one F atom replacing one O atom in amorphous In-Zn oxide (In:Zn atomic ratio 1:3), O site originally coordinated by three Zn (1.95, 1.99, 2.04 Å) and one In (2.08 Å), EF at the CBM, referenced to ½F2 and ½O2 by HSE06 (relaxed in HSE06) (remark: a learned potential made the glass; not checked against measurements; one site in one model; may include the glass's own relaxation; includes a lasting rearrangement of the glass) -> formation energy (charge +1) -1.59 eV
CH3NC(CH2)N adsorbed on Al/Cu-terminated θ-CuAl2(101) by rev-vdW-DF2 (remark: this method missed its lab check) -> formation energy (against CH4(g), NH3(g) and H2(g)) 2.64 eV